Simulation summary

With r2SCAN, we obtain for the (02-21) surface plane of CaGe4O9 (P321) a surface energy of 1.02 J/m2.
Calculations on the (011) surface plane of Fe2P3O10 (P2_1/m) with r²SCAN+U yield a surface energy of 0.78 J/m2.
With r2SCAN, we obtain for the (100) surface of FeC3O3S (P-1) (no spin) a surface energy of 0.03 J/m2.
With r²SCAN+U, we obtain for the (01-12) surface plane of CdNiF6 (R-3) (nonmagnetic calculation) a surface energy of 0.38 J/m2.
With r²SCAN+rVV10, we obtain for the (102) surface plane of LiTlTe (P4/nmm) a surface energy of 0.34 J/m2.
Calculations on the (121) surface plane of BeCdGe2P4 (I-4) with r2SCAN yield a surface energy of 0.84 J/m2.
Calculations on the (110) surface plane of Dy3TlS (Pnma) with r²SCAN+rVV10 yield a surface energy of 1.27 J/m2.
With r2SCAN, we obtain for the (0001) surface plane of NiNb3Se6 (P6_322) a surface energy of 0.43 J/m2.
With r2SCAN, we obtain for the (10-14) surface plane of Zr3VFe8 (R3m) a surface energy of 2.48 J/m2.
Calculations on the (0001) surface of α-Al2O3 (R-3c) with r2SCAN yield a surface energy of 1.88 J/m2. In experiments on Al2O3 (R-3c), the mean surface energy is 1 J/m² (from equilibrium with liquid nickel, sessile drop).
Calculations on the (33-1) surface plane of MgZn2Se3 (Cc) with r²SCAN+rVV10 yield a surface energy of 0.57 J/m2.
With r²SCAN+rVV10, we obtain for the (102) surface plane of Na13Cd3 (Amm2) a surface energy of 0.32 J/m2.
Calculations on the (21-31) surface plane of Y3PdAl3Si2 (P-62m) with r2SCAN yield a surface energy of 1.35 J/m2.
With r2SCAN, we obtain for the (110) surface plane of Ag2HgSiSeS3 (Cm) a surface energy of 0.30 J/m2.
With r2SCAN, we obtain for the (10-1) surface plane of TiNb2C2 (C2/c) a surface energy of 2.01 J/m2.
Calculations on the (001) surface plane of SiTeS (P-1) with r2SCAN yield a surface energy of 0.02 J/m2.
With r2SCAN, we obtain for the (101) surface plane of C6N4 (P4_2/mnm) a surface energy of 0.08 J/m2.
With r2SCAN, we obtain for the (111) surface plane of Li2MgSi (P-43m) a surface energy of 0.68 J/m2.
Calculations on the (103) surface plane of Li2MgGeTe4 (I-4) with r²SCAN+rVV10 yield a surface energy of 0.48 J/m2.
With r²SCAN+rVV10, we obtain for the (310) surface plane of GaBi2Te (P4/mmm) (remark: perhaps lowered by a distortion) a surface energy of 0.33 J/m2.
With r²SCAN+rVV10, we obtain for the (110) surface plane of Tb2MgNi2 (P4/mbm) (nonmagnetic calculation) a surface energy of 1.42 J/m2.
Calculations on the (11-26) surface plane of Zn2NiSeO6 (R3) with r²SCAN+U (remark: may be polar) yield a surface energy of 1.16 J/m2.
Calculations on the (10-11) surface plane of Zr2AlN (P6_3/mmc) with r2SCAN yield a surface energy of 1.74 J/m2.
Calculations on the (10-10) surface of BaZrSi3O9 (P-6c2) with r2SCAN (remark: may be polar) yield a surface energy of 1.62 J/m2.